DFT results

HSE06 + Boltzmann transport with a constant relaxation time predicts that SrPdAs (P63/mmc) (r2SCAN structure) (remark: the same calculation in r2SCAN missed its lab check on Hall coefficients for a constant mean free path; so anisotropic that a polycrystal's value can lie far from the mean; numerically unsure, as it hardly conducts in one direction) has an ordinary weak-field Hall coefficient at 295 K (negative if electron-like) (field along a) of 2.33 ×10⁻¹⁰ m³/C, an ordinary weak-field Hall coefficient at 295 K (negative if electron-like) (field along c) of 4.20 ×10⁻¹⁰ m³/C and an ordinary weak-field Hall coefficient at 295 K (negative if electron-like) (averaged over directions) of 2.95 ×10⁻¹⁰ m³/C. PBEsol + Boltzmann transport with a constant mean free path predicts that RuSn₂ (I4/mcm) (DFT-r2SCAN optimised crystal structure) (remark: the same calculation in r2SCAN missed its lab check; a component's sign depends on the scattering that is assumed) has an ordinary weak-field Hall coefficient at 295 K (negative if electron-like) (field along a) of 1.12 ×10⁻¹⁰ m³/C, an ordinary weak-field Hall coefficient at 295 K (negative if electron-like) (field along c) of 1.53 ×10⁻¹⁰ m³/C and an ordinary weak-field Hall coefficient at 295 K (negative if electron-like) (averaged over directions) of 1.26 ×10⁻¹⁰ m³/C. r2SCAN + Boltzmann transport with a constant mean free path gives Ba₂Nb₅O₉ (P4/mmm) (DFT-r2SCAN optimised crystal structure) (remark: this method missed its lab check; so anisotropic that a polycrystal's value can lie far from the mean) an ordinary weak-field Hall coefficient at 295 K (negative if electron-like) (field along a) of -2.99 ×10⁻¹⁰ m³/C, an ordinary weak-field Hall coefficient at 295 K (negative if electron-like) (field along c) of -4.09 ×10⁻¹⁰ m³/C and an ordinary weak-field Hall coefficient at 295 K (negative if electron-like) (averaged over directions) of -3.35 ×10⁻¹⁰ m³/C. HSE06 + Boltzmann transport with a constant mean free path gives tetragonal Nb₅Ge₃ (DFT-r2SCAN optimised crystal structure) (remark: the same calculation in r2SCAN missed its lab check) an ordinary weak-field Hall coefficient at 295 K (negative if electron-like) (field along a) of -2.54 ×10⁻¹⁰ m³/C, an ordinary weak-field Hall coefficient at 295 K (negative if electron-like) (field along c) of 0.956 ×10⁻¹⁰ m³/C and an ordinary weak-field Hall coefficient at 295 K (negative if electron-like) (averaged over directions) of -1.38 ×10⁻¹⁰ m³/C. LAK + Boltzmann transport with a constant relaxation time predicts that HfPdSi (Pnma) (r2SCAN-relaxed structure, b < a < c) (remark: the same calculation in r2SCAN missed its lab check on Hall coefficients for a constant mean free path; its Fermi surface is small, so slight doping could change this greatly; the mean Hall coefficient's sign depends on the scattering that is assumed) has an ordinary weak-field Hall coefficient at 295 K (negative if electron-like) (field along a) of -63.9 ×10⁻¹⁰ m³/C, an ordinary weak-field Hall coefficient at 295 K (negative if electron-like) (field along b) of 74.9 ×10⁻¹⁰ m³/C, an ordinary weak-field Hall coefficient at 295 K (negative if electron-like) (field along c) of -6.45 ×10⁻¹⁰ m³/C and an ordinary weak-field Hall coefficient at 295 K (negative if electron-like) (averaged over directions) of 1.52 ×10⁻¹⁰ m³/C. HSE06 + Boltzmann transport with a constant relaxation time predicts that C14 Laves phase BaMg₂ (DFT-r2SCAN optimised crystal structure) (remark: the same calculation in r2SCAN missed its lab check on Hall coefficients for a constant mean free path; so anisotropic that a polycrystal's value can lie far from the mean) has an ordinary weak-field Hall coefficient at 295 K (negative if electron-like) (field along a) of 5.92 ×10⁻¹⁰ m³/C, an ordinary weak-field Hall coefficient at 295 K (negative if electron-like) (field along c) of 4.84 ×10⁻¹⁰ m³/C and an ordinary weak-field Hall coefficient at 295 K (negative if electron-like) (averaged over directions) of 5.56 ×10⁻¹⁰ m³/C. r2SCAN + Boltzmann transport with a constant relaxation time predicts that Lu₃Ni₂Ge₃ (Cmcm) (r2SCAN-relaxed structure, a < b < c) (remark: this method missed its lab check on Hall coefficients for a constant mean free path; so anisotropic that a polycrystal's value can lie far from the mean) has an ordinary weak-field Hall coefficient at 295 K (negative if electron-like) (field along a) of -5.79 ×10⁻¹⁰ m³/C, an ordinary weak-field Hall coefficient at 295 K (negative if electron-like) (field along b) of 5.60 ×10⁻¹⁰ m³/C, an ordinary weak-field Hall coefficient at 295 K (negative if electron-like) (field along c) of 11.9 ×10⁻¹⁰ m³/C and an ordinary weak-field Hall coefficient at 295 K (negative if electron-like) (averaged over directions) of 3.91 ×10⁻¹⁰ m³/C. r2SCAN + SOC + Boltzmann transport with a constant mean free path gives PdSn₃ (Cmce) (crystal structure from r²SCAN, cell edges b, c, a in order of increasing length) (remark: the same calculation in r2SCAN missed its lab check) an ordinary weak-field Hall coefficient at 295 K (negative if electron-like) (field along a) of -4.85 ×10⁻¹⁰ m³/C, an ordinary weak-field Hall coefficient at 295 K (negative if electron-like) (field along b) of 2.78 ×10⁻¹⁰ m³/C, an ordinary weak-field Hall coefficient at 295 K (negative if electron-like) (field along c) of -1.81 ×10⁻¹⁰ m³/C and an ordinary weak-field Hall coefficient at 295 K (negative if electron-like) (averaged over directions) of -1.29 ×10⁻¹⁰ m³/C.